Compound & Symmetry & Method & Result \\
\hline
Ba2WN3 & P-1 & r²SCAN & effective mass of electrons 0.71 m₀ \\
rubidium copper nickel bromide (Rb3Cu2NiBr8) & P2_1/m & r2SCAN+U+rVV10 & Js 0.027 T; spin polarization at the Fermi level 100 % \\